We ran DFT (r2SCAN) on monoclinic Ga1 Ir1 O12 W2 Y2 (Pc) and found that its volume is 11.6 Å³ per atom.
When orthorhombic Ni1 Pt1 Ta1 (Ama2) is calculated with DFT (r2SCAN), the shear modulus is 81 GPa and the Young's modulus is 219 GPa.
When rhombohedral As5 Au2 Cs1 Ge2 La8 Te2 (R3m) is calculated with r²SCAN+rVV10, the surface energy of the lowest termination of the easiest face is 1.14 J/m² and the work function of the lowest termination of the easiest face is 3.46 eV.
We ran DFT-PBEsol on orthorhombic Al1 O1 Sn1 Ti5 W1 (Pmn2<sub>1</sub>) and found that its formation energy is -0.79 eV per atom.
We ran DFT (r2SCAN) on tetragonal C2 Hf1 Zr1 (I4<sub>1</sub>/amd) and found that its volume is 12.8 Å³ per atom.
When Rh3Pd2Be3 (P4/mmm) is calculated with DFT (LDA), the bulk modulus is 239 GPa.
When tetragonal Mo6 O12 Ra1 (I4/m) is calculated with hybrid DFT (HSE06), the density is 7.20 g/cm³.
When orthorhombic As6 Be3 Ge2 Si1 (Pna2<sub>1</sub>) is calculated with r²SCAN+rVV10, the density is 4.66 g/cm³, the energy above competing phases is 14 meV/atom and the cohesive energy is 3.83 eV/atom.
We ran DFT (r2SCAN) on the (110) surface of LiNi5Sn3 (Cmcm) (no spin) and found that its work function is 3.40 eV.
When monoclinic In1 O8 Rb1 W2 (P2/c) is calculated with r²SCAN+rVV10, the bulk modulus is 87 GPa.
When rhombohedral Al4 Co3 Ni4 Si14 (R-3m) is calculated with DFT (r2SCAN), the formation energy is -0.34 eV per atom.
When orthorhombic Fe1 K1 O10 Si4 (P2<sub>1</sub>2<sub>1</sub>2) is calculated with r²SCAN+U, the volume is 13.5 Å³ per atom.